{"formula": "Pr2PdSnO7", "sg": "Imma", "xc": "r2SCAN", "calculated density [g cm⁻³]": 6.99, "E_hull (compound itself excluded from the hull) [meV/atom]": 8}
{"formula": "InAl2P3", "sg": "Cc", "xc": "a fit to the RPA's screening (on r²SCAN's bands)", "screening wavenumber [Å⁻¹]": 1.21}
{"formula": "LiBaSrMg2AlN4", "sg": "P2_1/m", "case": "(12-1) face", "xc": "r2SCAN", "IP [eV]": 2.76}
{"formula": "ReTe2", "sg": "P-1", "xc": "HSE06", "computed Eg^dir [eV]": 1.27}
{"formula": "Zn8RhGe6AsO24", "sg": "P-1", "case": "spin polarisation off", "xc": "r²SCANh", "calculated density [g cm⁻³]": 6.81}
{"formula": "Ca7Ag24AuF48", "sg": "Cmm2", "xc": "r2SCAN", "calculated density [g cm⁻³]": 5.20, "E_hull (compound itself excluded from the hull) [meV/atom]": 76, "atomization energy per atom [eV atom⁻¹]": 3.57}
{"formula": "Na4LiF5", "sg": "I4/m", "case": "face: (0 0 1)", "xc": "r²SCAN+rVV10", "relative area of the {001} form in the equilibrium morphology [%]": 34}
{"formula": "PdPt4Au", "sg": "C2/m", "case": "(001) face", "xc": "PBEsol", "work function Φ [eV]": 5.06}
{"formula": "La3N4H3", "sg": "Fm-3m", "xc": "r2SCAN", "calculated density [g cm⁻³]": 5.36, "E_hull (compound itself excluded from the hull) [meV/atom]": 43, "atomization energy per atom [eV atom⁻¹]": 4.81}
{"formula": "CeIn4Al3(BO3)8", "sg": "R-3", "case": "neutral O vacancy", "xc": "HSE06", "change in net spin moment caused by a single vacancy [μ_B]": 0.00}
{"formula": "Ca7WO7", "sg": "P4/nmm", "xc": "r2SCAN", "E_form [eV atom⁻¹]": -2.92}
{"formula": "Sr7BeTa32O88", "sg": "P1", "xc": "HSE06", "computed energy band gap [eV]": 5.05}
{"formula": "CoPt2Cu", "sg": "R-3m", "xc": "r2SCAN", "bulk modulus K [GPa]": 220}
{"formula": "Ag2BeSiSe4", "sg": "I-4", "case": "carriers: holes", "xc": "HSE06 without spin-orbit coupling, averaged at 300 K, over all directions", "non-SOC HSE06 average mh* [mₑ]": 0.90}
{"formula": "Sr4IrO6", "sg": "R-3c", "xc": "r²SCAN+rVV10", "E_form [eV atom⁻¹]": -2.56}
{"formula": "LiAgZn14", "sg": "Amm2", "xc": "r2SCAN", "volume per atom [A^3/atom]": 14.2}